Computed values

Formula, Functional, Remark, Activation energy for adatom hopping on the upper terrace [eV], Diffusion barrier for hopping along the lower step edge [eV], "Barrier for adatom descent by rolling over the step edge, from the upper-edge site [eV]", "Additional step-edge barrier for hopping down, taken as descent saddle energy minus terrace saddle energy [eV]", "Downhill exchange barrier at the step, from the upper edge [eV]", "Step-edge (Ehrlich–Schwoebel) barrier for interlayer exchange, descent saddle minus terrace saddle [eV]"
isolated Sn(ads) at step B (triangular microfacet) of Cu(111), PBEsol, the same calculation in r2SCAN+rVV10 missed its lab check on barriers, 0.044, 0.293, 0.563, 0.508, 0.097, 0.041
stepped Pt(100) surface with a single Mg adatom at a close-packed step, r2SCAN+rVV10, this method missed its lab check on barriers; the program warned about an electronic state, 0.786, 0.467, 0.933, 0.293, 1.113, 0.473